lanthanum monosilicide (LaSi) in Cmcm, No. 63; HSE; K_0 70 GPa
BaRhPt2Ga4 in R-3m, No. 166; GGA-PBEsol; K_0 91 GPa
Cu4CdSn3Bi4 in P-43m, No. 215; MACE-MPA-0 (machine-learned potential); K_0 53 GPa
Ti3Nb2C2N3 in I4/mmm, No. 139; GGA-PBEsol; K_0 302 GPa
scandium niobate (ScNbO4) in C2/m, No. 12; GGA-PBEsol; K_0 164 GPa
PdPtNi3 in Pm, No. 6; MACE-MPA-0 (machine-learned potential); K_0 197 GPa
CsSr2O6I in R3, No. 146; GGA-PBEsol; K_0 62 GPa
Ir5Rh2Co7 in P3m1, No. 156; MACE-MPA-0 (machine-learned potential); K_0 275 GPa
In7P4As3 in Cm, No. 8; PET-MAD-S 1.6 (machine-learned potential); K_0 61 GPa
MoIr3Co2 in P-1, No. 2; GGA-PBEsol; K_0 311 GPa
SrMgBiI in R-3m; SevenNet-0+D3(BJ) (machine-learned potential); K_0 17 GPa
Mg2SeS in P-4m2, No. 115; PET-OMat-S (machine-learned potential); K_0 49 GPa
MgSc4Al5 in P4/mmm; GGA-PBEsol; K_0 74 GPa
Mg5Sc3 in I4/mmm, No. 139; GGA-PBEsol; K_0 48 GPa
Ti3Ir2NiGaSi2 in Amm2; r²SCAN; K_0 202 GPa
Ni7PtCu in Fmm2, No. 42; EAM (force field); K_0 190 GPa
Al2SiSe in I-42d, No. 122; PET-OMAD-S+D3(BJ) (machine-learned potential); K_0 65 GPa
MgCd5Y8Ag2 in I4/mmm, No. 139; PET-MAD-S 1.6 (machine-learned potential); K_0 60 GPa
ScPd6Ge2 in P-62m, No. 189; PET-OMAD-S (machine-learned potential); K_0 155 GPa
Na4AgI5 in R-3m; GGA-PBEsol; K_0 21 GPa
ZrRu2Si2 in I4/mmm, No. 139; MACE-MPA-0 (machine-learned potential); K_0 196 GPa
PbMn2O6 in P-31m, No. 162; r²SCAN (remark: not the ground state); K_0 186 GPa
Li2ZnSiSe2Te2 in C2, No. 5; r²SCAN; K_0 37 GPa
In6As5Sb in P-4m2, No. 115; PET-OMat-S+D3(BJ) (machine-learned potential); K_0 51 GPa
Ca2YZn3 in P4/mmm, No. 123; PET-OMAD-S (machine-learned potential); K_0 44 GPa
Cs3Ag3P2 in R-3m, No. 166; r²SCAN; K_0 23 GPa
RhIn2 in I4/mcm, No. 140; MACE-MPA-0 (machine-learned potential); K_0 72 GPa
SrMnNiGe2 in I-4m2; GGA-PBEsol; K_0 74 GPa
half-Heusler HfPtPb in F-43m, No. 216; PET-MAD-S 1.6 (machine-learned potential); K_0 128 GPa
GaAl3P2As2 in Amm2, No. 38; LC-ωPBE; K_0 97 GPa
tribarium tungstate (Ba3WO6) in R-3, No. 148; GGA-PBEsol; K_0 89 GPa
Zr3AlO in Cmcm; GGA-PBEsol; K_0 147 GPa